Q: What does RPBE//rev-vdW-DF2 give for the reaction SiH* → H* + Si* on Ru/Si-terminated CsCl-type RuSi(110)?
A: The activation barrier from the adsorbed reactant is 0.51 eV.

Task: estimate the optB88-vdW//rev-vdW-DF2 result for the dissociation step *CHCHCHCHCCHCHCH → *CHCHCHCHC + *CHCHCH on the Al-terminated (001) facet of theta-phase CuAl2 (remark: the same calculation in rev-vdW-DF2 missed its lab check; the surface itself rearranges).
Answer: activation barrier from the adsorbed reactant 0.96 eV

Q: What does r2SCAN+rVV10//rev-vdW-DF2 give for the reaction CHCHCHCHCH* → CHCHCHCHC* + H* on W(110) (remark: the same calculation in rev-vdW-DF2 missed its lab check)?
A: The activation barrier from the adsorbed reactant is 0.43 eV.

Q: What does r2SCAN+rVV10//rev-vdW-DF2 give for the reaction Mo((CH3)3CN)* → Mo* + (CH3)3CN* on Mo/N-terminated β-Mo2N(001) (remark: the same calculation in rev-vdW-DF2 missed its lab check; the program warned about an electronic state; the barrier may be too low, as DFT didn't follow the whole path)?
A: The activation barrier from the adsorbed reactant is 1.00 eV.

Q: What does r2SCAN+rVV10//rev-vdW-DF2 give for bond scission in adsorbed CH3CH2CH2 yielding CH3CHCH2* + H* on the Ni/Si termination of NiSi(010) (Miller indices for b < a < c) (remark: the same calculation in rev-vdW-DF2 missed its lab check)?
A: The activation barrier from the adsorbed reactant is 1.27 eV.

Task: estimate the rev-vdW-DF2 result for *CH3CHCH2 → *CH3CHCH + *H over Ru(10-11) (remark: this method missed its lab check).
Answer: activation barrier from the adsorbed reactant 0.32 eV and energy of the transition state relative to the gas-phase reactant -1.31 eV

Q: What does optB88-vdW//rev-vdW-DF2 give for the reaction AlH(CH3)* → Al(CH3)* + H* on Al/Ir-terminated IrAl(110) (remark: the same calculation in rev-vdW-DF2 missed its lab check; a bond is so stretched that an adsorbate may be little more than its pieces)?
A: The activation barrier from the adsorbed reactant is 0.18 eV.

Q: What does rev-vdW-DF2 give for on Rh(211), the step Rh(cyclo-CH2CH2CHCHCH2CHCHCH)(a) → Rh(a) + cyclo-CH2CH2CHCHCH2CHCHCH(a) (remark: this method missed its lab check; the barrier may be too low, as DFT didn't follow the whole path; DFT didn't follow the whole path)?
A: The activation barrier from the adsorbed reactant is 0.92 eV.

Task: estimate the optB88-vdW//rev-vdW-DF2 result for the reaction Mo(PhEt)2* → Mo(cyclo[C(CHCH3)CHCHCHCHCH])(PhEt)* + H* on Mo(110) (PhEt: ethylbenzene) (remark: the same calculation in rev-vdW-DF2 missed its lab check).
Answer: activation barrier from the adsorbed reactant 0.44 eV and energy of the transition state relative to the gas-phase reactant -1.66 eV

Q: What does r2SCAN+rVV10//rev-vdW-DF2 give for the surface dissociation step AlH3Cl* + * → AlH3* + Cl* on Al/Sc-terminated Al3Sc(111) (remark: the same calculation in rev-vdW-DF2 missed its lab check)?
A: The activation barrier from the adsorbed reactant is 0.25 eV.

Q: What does optB88-vdW//rev-vdW-DF2 give for the surface reaction CHCC_ads → CH_ads + C2_ads over Co(0001) (remark: the same calculation in rev-vdW-DF2 missed its lab check)?
A: The activation barrier from the adsorbed reactant is 1.03 eV.

Q: What does r2SCAN+rVV10//rev-vdW-DF2 give for SiHBr_ads → SiBr_ads + H_ads on silicon-terminated Mo3Si(110) (remark: the same calculation in rev-vdW-DF2 missed its lab check; the top lies below the separated reactants or products)?
A: The activation barrier from the adsorbed reactant is 0.16 eV.